{"formula": "Y3Au2", "sg": "P4/mbm", "case": "at the r2SCAN equilibrium geometry", "xc": "r2SCAN + Boltzmann transport with a constant relaxation time", "remark": "this method missed its lab check on Hall coefficients for a constant mean free path", "295 K ordinary Hall coeff. (low field, B along a, − for electrons, + for holes) [×10⁻¹⁰ m³/C]": -5.70, "ordinary Hall coefficient R0 in the low-field limit (T = 295 K, H ∥ c, negative for electrons) [×10⁻¹⁰ m³/C]": 13.6, "ordinary Hall coefficient R0 in the weak-field limit at 295 K, averaged over directions (negative for electron-like carriers) [×10⁻¹⁰ m³/C]": 0.719}
{"formula": "orthorhombic WB", "case": "r2SCAN-relaxed structure, c < a < b", "xc": "r2SCAN + Boltzmann transport with a constant relaxation time", "remark": "this method missed its lab check on Hall coefficients for a constant mean free path", "295 K ordinary Hall coeff. (low field, B along a, − for electrons, + for holes) [×10⁻¹⁰ m³/C]": -0.834, "weak-field ordinary Hall coefficient at 295 K with the magnetic field along the b axis [×10⁻¹⁰ m³/C]": -0.902, "ordinary Hall coefficient R0 in the low-field limit (T = 295 K, H ∥ c, negative for electrons) [×10⁻¹⁰ m³/C]": -2.04, "ordinary Hall coefficient R0 in the weak-field limit at 295 K, averaged over directions (negative for electron-like carriers) [×10⁻¹⁰ m³/C]": -1.26}
{"formula": "BaIrGe3", "sg": "I4mm", "case": "at the r2SCAN equilibrium geometry", "xc": "HSE06 + Boltzmann transport with a constant mean free path", "remark": "the same calculation in r2SCAN missed its lab check; the mean Hall coefficient's sign depends on the scattering that is assumed", "295 K ordinary Hall coeff. (low field, B along a, − for electrons, + for holes) [×10⁻¹⁰ m³/C]": -0.459, "ordinary Hall coefficient R0 in the low-field limit (T = 295 K, H ∥ c, negative for electrons) [×10⁻¹⁰ m³/C]": 1.90, "ordinary Hall coefficient R0 in the weak-field limit at 295 K, averaged over directions (negative for electron-like carriers) [×10⁻¹⁰ m³/C]": 0.328}
{"formula": "La2BiO2", "sg": "I4/mmm", "case": "r2SCAN structure", "xc": "r2SCAN + Boltzmann transport with a constant relaxation time", "remark": "this method missed its lab check on Hall coefficients for a constant mean free path; so anisotropic that a polycrystal's value can lie far from the mean; numerically unsure, as it hardly conducts in one direction", "295 K ordinary Hall coeff. (low field, B along a, − for electrons, + for holes) [×10⁻¹⁰ m³/C]": 14.2, "ordinary Hall coefficient R0 in the low-field limit (T = 295 K, H ∥ c, negative for electrons) [×10⁻¹⁰ m³/C]": 0.289, "ordinary Hall coefficient R0 in the weak-field limit at 295 K, averaged over directions (negative for electron-like carriers) [×10⁻¹⁰ m³/C]": 9.58}